Calculated properties

## β-Si3N4(0001) with 6.0 NH2 and 6.0 NH per nm², etch step (*N)2(*NH)SiF + HF(g) + H2O(g) → (*N)(*NH)SiF2 + *NH + H2O(g) (HF breaking the Si-N back bond (to *N), with H2O as the proton's relay), 1.50 nm² cell
ωB97M-V//r²SCAN+rVV10 with a CCSD(T) cluster correction results
remark: not checked against measurements
E_ads of both molecules together before reaction (negative if bound): -1.18 eV
energy of reaction between the separated reactants and the separated products: 0.16 eV
final-state energy before desorption, relative to the separated reactants: -0.28 eV

## a-SiO2 (1.4 free OH nm⁻²), etch step (*O)SiF3 + HF(g) + HF(g) → *OH + HF(g) + SiF4(g) (HF breaking the last Si-O back bond, with a second HF as the proton's relay; once the site has reacted with 2 HF), reacting Si initially has nearest neighbors F at 1.56, 1.57 and 1.58 Å and O at 1.59 Å and loses its bond to the one at 1.59 Å, 1.45 nm² cell
HSE06-D3(BJ)//r²SCAN+rVV10 with a CCSD(T) cluster correction results
remark: not checked against measurements; one patch of a glass that a learned potential made; one site of one small amorphous model; the surface is metastable, as it has a lower form
energy of co-adsorption of both molecules prior to reaction (exothermic negative): -1.08 eV
net energy change from isolated reactants to isolated products: 0.10 eV
adsorbed product complex energy with respect to the isolated reactants: -0.75 eV
ΔE for desorbing both volatile reaction products: 0.85 eV

## Si(100)-(2×1), with one NH2 and one H on each dimer, and every NH2 on the same side of the row, etch step (*Si)2(*SiH)Si(NH2) + HF(g) + H2O(g) → (*Si)(*SiH)SiF(NH2) + *SiH + H2O(g) (HF breaking the Si-Si back bond, with H2O as the proton's relay), 1.18 nm² cell
HSE06-D3(BJ)//r²SCAN+rVV10 results
remark: not checked against measurements
energy of co-adsorption of both molecules prior to reaction (exothermic negative): -1.33 eV

## Ge(110):H (1 H per top Ge), etch step (*Ge)(*GeH)2Ge(OH) + H2O(g) + NH3(g) → (*GeH)2Ge(OH)2 + *GeH + NH3(g) (H2O breaking the Ge-Ge back bond, with NH3 as the proton's relay), simulation cell of 1.36 nm²
rev-vdW-DF2//r²SCAN+rVV10 results
remark: not checked against measurements
energy of co-adsorption of both molecules prior to reaction (exothermic negative): -0.85 eV
net energy change from isolated reactants to isolated products: 0.31 eV
adsorbed product complex energy with respect to the isolated reactants: 0.14 eV
desorption energy of the gas-phase product: 0.17 eV